Simulation summary

With r2SCAN+rVV10, we obtain for Ba-doped orthorhombic Pbcn HfO2 with 3.12% of cation sites doped and charge-compensating O vacancies on 1.56% of O sites (polar-phase (001) in-plane lattice, ε∥ = +1%, this phase in its lowest-energy epitaxial orientation, single quasirandom Hf31BaO63 supercell) a mean net Bader charge of Ba of 1.56 e, a mean net Bader charge of Hf of 2.74 e and a mean net Bader charge of O of -1.37 e.
With r2SCAN+rVV10, we obtain for Ba-substituted polar orthorhombic Hf0.5Zr0.5O2 with Ba on 3.12% of cation sites and 1.56% of the O sites vacant to compensate it ((001) film, -3% biaxial strain, one Zr16Hf15BaO63 SQS) a mean net Bader charge of Ba of 1.52 e, a mean net Bader charge of Hf of 2.72 e, a mean net Bader charge of Zr of 2.68 e and a mean net Bader charge of O of -1.35 e.
Calculations on monoclinic ZrO2, space group P21/c, doped with barium (3.12% of cation sites) and containing 1.56% compensating oxygen vacancies (polar-phase (001) in-plane lattice, ε∥ = -1%, this phase in its lowest-energy epitaxial orientation, single quasirandom Zr31BaO63 supercell) with r2SCAN+rVV10 yield a mean net Bader charge of Ba of 1.53 e, a mean net Bader charge of Zr of 2.67 e and a mean net Bader charge of O of -1.34 e.
With r2SCAN+rVV10, we obtain for t-ZrO2:Ba (P42/nmc) with 6.25% Ba on the cation sublattice and 3.12% charge-compensating V_O on the O sublattice (polar-phase (111) in-plane lattice, ε∥ = 0%, this phase in its lowest-energy epitaxial orientation, single quasirandom Zr30Ba2O62 supercell) (remark: the tetragonal cell is distorted, and is tetragonal only on average) a mean net Bader charge of Ba of 1.54 e, a mean net Bader charge of Zr of 2.69 e and a mean net Bader charge of O of -1.35 e.